Simulation summary

compound	case	functional	remark	minimum segregation energy over all sites, relative to a substitutional site in bulk IrAl (negative if bound) [eV]
Ru_Al at the Σ3 (111)[1-10] STGB in CsCl-type IrAl	one solute atom per 0.62 nm²	r2SCAN	not checked against measurements	-1.52